DFT results

Formula	Space group	System	Theory	Remark	Result
zinc-blende GaAs	F-43m	N on As's site next to interstitial Li	HSE06	the host may rearrange around N_As–Li_i(-1)	metastable (0/1-) CTL above the VBM 1.03 eV; metastable (0/1-) CTL below the CBM 0.32 eV
monoclinic C4H16I4N2O2Pb	P21/c	(0 1 0) slab, H termination above HI, from the bulk band edges	r2SCAN+rVV10	-	CBM depth below vacuum 3.4 eV
Mg4Se3S	Pmn21	(010) surface, ending in Mg2SeS over Mg2Se2, from the bulk band edges	r2SCAN+rVV10	-	CBM depth below vacuum 3.1 eV
CaF2	Fm-3m	Zr migration by the interstitial mechanism, fluorite-type, charge +2, unpaired electrons: 2	HSE06	r2SCAN's barrier changed by -0.58 eV from the smaller supercell to the larger, so it may not be converged in the cell's size; The lowest form's or the saddle's largest moves, in the smaller cell and then in HSE06, add up to over 0.8 Å, so HSE06's value is less sure	migration energy (E_m) for three-dimensional transport 3.18 eV
triclinic SrSi7P10	P1	silicon interstitial (Si_i), under the most favorable growth conditions for the defect	r2SCAN with HSE06 band edges	further charges may be stable	formation energy (E_F = E_g/2) 0.41 eV
rhombohedral Pd3Pb2Se2	R-3m	-	r2SCAN	-	N(E_F) including spin-orbit coupling 0.42 per eV per atom
tetragonal HfNi2Pt	P4/mmm	(0 0 1) slab, 2 Ni termination above HfPt	r2SCAN	-	workfunction 4.4 eV
β-Si3N4	P63/m	carbon on the silicon site (C_Si)	PBE0	-	(1+/0) CTL above the VBM 0.82 eV; (0/2-) CTL above the VBM 4.64 eV
AlN	-	pair made of germanium on the aluminum site and sulfur on the nitrogen site (Ge_Al–S_N)	r2SCAN	-	binding energy of the complex (Ge_Al^• + S_N^• ⇌ (Ge_Al-S_N)^••, positive = bound) -0.64 eV; binding energy of the complex (Ge_Al′ + S_N^• ⇌ (Ge_Al-S_N)^×, positive = bound) 1.14 eV; binding energy of the complex (Ge_Al′ + S_N^× ⇌ (Ge_Al-S_N)′, positive = bound) 1.12 eV
YWO4	Cmmm	(010) surface, ending in O over YWO2, from the bulk band edges	r2SCAN+U	-	CBM depth below vacuum 4.2 eV
stannite Cu2CdGeSe4	I-42m	(0 0 1) slab, half a plane of Cu termination above 2 Se	r2SCAN	-	surface energy γ 0.3 J/m^2
Y3Al5O12 garnet	-	vacant oxygen site (Va_O)	DD-RSH-CAM	further charges may be stable	zero-phonon line for hole capture in charge state +1 4.90 eV; Franck–Condon shift for hole capture at charge +1 2.05 eV; mean energy of the phonons coupled to hole capture by a centre of charge +1 54 meV; lower bound on the Huang–Rhys factor S for hole capture in charge state +1 37.8; classical barrier height E_b for nonradiative h⁺ capture at q = +1 0.98 eV; E_em (radiative h⁺ capture, initial charge +1) 2.84 eV